When a free-standing (110) film of 4 cation layers cut from tetragonal (P42/nmc) HfO2 (indexed on a 3.6 × 3.6 × 5.2 Å cell, with 2 H2O taken up on each face per 26 Å² cell) is calculated with r2SCAN+rVV10 (remark: not checked against measurements), the energy with respect to the bulk monoclinic (P21/c) phase and isolated H2O at 0 K is 26.9 meV per cation and the bulk energy of the parent phase with respect to monoclinic P21/c bulk is 127.8 meV per cation.